[r²SCAN+rVV10] BCaF5 (C2/c, no. 15): total magnetic moment per atom = 0.0 μ_B/atom
[r²SCAN] Li10O15Si3Ti2 (Cmc21, no. 36): total magnetic moment per atom = 0.0 μ_B/atom
[r²SCAN] BaHg2Tl2 (I4/mmm): total magnetic moment per atom = 0.0 μ_B/atom
[GGA-PBE] B1 CNb: total magnetic moment per atom = 0.0 μ_B/atom
[r²SCAN] BaRa3 (Pm-3m, no. 221): total magnetic moment per atom = 0.0 μ_B/atom
[r²SCAN] F4H2Sr (P4/mmm, no. 123): total magnetic moment per atom = 0.0 μ_B/atom
[r²SCAN] HgPb2 (I4/mmm, no. 139): total magnetic moment per atom = 0.0 μ_B/atom
[r²SCAN] Y3Th (Pm-3m) (remark: the magnetic order is undecided): total magnetic moment per atom = 0.1 μ_B/atom
[r²SCAN] CdInLiMg (R-3m, no. 166): total magnetic moment per atom = 0.0 μ_B/atom
[r²SCAN] Cl4InNa3 (R3m, no. 160): total magnetic moment per atom = 0.0 μ_B/atom
[r²SCAN] As12BaFe4 (Im-3, no. 204): total magnetic moment per atom = 0.1 μ_B/atom
[r²SCAN] AgInPb2S4 (C2/m, no. 12): total magnetic moment per atom = 0.0 μ_B/atom
[r²SCAN] Ba2NbO6Tl (I4/m, no. 87): total magnetic moment per atom = 0.0 μ_B/atom
[r²SCAN] Ir2LiTi (P4/mmm, no. 123): total magnetic moment per atom = 0.0 μ_B/atom
[r²SCAN] BaLaO9RbTi3 (Cm, no. 8): total magnetic moment per atom = 0.0 μ_B/atom
[r²SCAN+rVV10] NP3Se3 (R3, no. 146): total magnetic moment per atom = 0.0 μ_B/atom
[r²SCAN+rVV10] AlF6K3 (Fm-3m, no. 225): total magnetic moment per atom = 0.0 μ_B/atom
[r²SCAN+rVV10] GaNi (P6/mmm, no. 191): total magnetic moment per atom = 0.0 μ_B/atom
[r²SCAN] CoGdH6Os (R3m, no. 160): total magnetic moment per atom = 0.0 μ_B/atom
[r²SCAN] InPb3 (R-3m, no. 166): total magnetic moment per atom = 0.0 μ_B/atom
[r²SCAN+rVV10] Ga(NH2)F2 (Cmcm): total magnetic moment per atom = 0.0 μ_B/atom
[r²SCAN] Pd3V2S8 (Pbam): total magnetic moment per atom = 0.0 μ_B/atom
[r²SCAN] Hg2LiZn (Cmcm, no. 63): total magnetic moment per atom = 0.0 μ_B/atom
[r²SCAN] ordered Ta0.5Nb0.5SeCl (Pmn21, no. 31): total magnetic moment per atom = 0.0 μ_B/atom